At the transition-state theory on ωB97M-V//r²SCAN+rVV10 level, Mo(C6H6)2 adsorbed on a full inhibitor layer of (dimethylamino)trimethylsilane (bound by SiMe3(NMe2) + H* → SiC3H9* + C2H7N; 2.8 per nm²), less one molecule per cell, on non-crystalline SiO₂ with 4.1 surface OH groups per square nanometer (1.45 nm² cell) (remark: not checked against measurements; a structure isn't fully relaxed; one patch of a glass that a learned potential made; the slab has a lower form; with estimated vibrations) shows an Arrhenius activation energy for molecular desorption (250 °C) of 0.69 eV, a lg(k_des/s⁻¹), molecular desorption, T = 150 °C of 8.2, a lg(k_des/s⁻¹), molecular desorption, T = 250 °C of 9.8 and a lg(k_des/s⁻¹), molecular desorption, T = 350 °C of 10.9.